First-principles data

zinc beryllium sulfide (Zn₃BeS₄) (space group R3m), Ni interstitial (Niᵢ)
functional: the study of a defect (r²SCAN, against HSE06's band edges)
defect's formation energy in mid-gap, under the growth that favours it: 1.94 eV
interstitial's formation energy in mid-gap, from its element: 1.94 eV

cubic InP (space group F4̄3m), Sn dopant on a P site (Sn_P)
functional: the study of a defect (r²SCAN+rVV10, against HSE06's band edges)
defect's formation energy in mid-gap, under the growth that favours it: 1.38 eV

zircon ScVO₄, Ti dopant on a vanadium site (Ti_V)
functional: the study of a defect (r²SCAN, against HSE06's band edges, with one trapped carrier's self-interaction removed)
defect's formation energy in mid-gap, under the growth that favours it: 1.43 eV

MgMo2O7 (space group P21/c), interstitial Sc
functional: the study of a defect (r²SCAN, against HSE06's band edges)
defect's formation energy in mid-gap, under the growth that favours it: 3.38 eV
interstitial's formation energy in mid-gap, from its element: -5.05 eV

triclinic CaSi₂O₅, Na interstitial (Naᵢ)
functional: the study of a defect (r²SCAN, against HSE06's band edges, with one trapped carrier's self-interaction removed)
defect's formation energy in mid-gap, under the growth that favours it: 2.64 eV
interstitial's formation energy in mid-gap, from its element: 1.69 eV

orthorhombic BiTaO₄, Ga interstitial (Gaᵢ)
functional: the study of a defect (r²SCAN, against HSE06's band edges)
defect's formation energy in mid-gap, under the growth that favours it: 0.53 eV
interstitial's formation energy in mid-gap, from its element: -1.04 eV

CuAu-I ordered In₀.₅Ga₀.₅As, Cr dopant on a Ga site (Cr_Ga)
functional: the study of a defect (r²SCAN+rVV10, against HSE06's band edges)
defect's formation energy in mid-gap, under the growth that favours it: 1.17 eV

wurtz-stannite Cu₂CdSiS₄, O interstitial (Oᵢ)
functional: the study of a defect (r²SCAN, against HSE06's band edges)
defect's formation energy in mid-gap, under the growth that favours it: 3.10 eV
interstitial's formation energy in mid-gap, from its element: -0.70 eV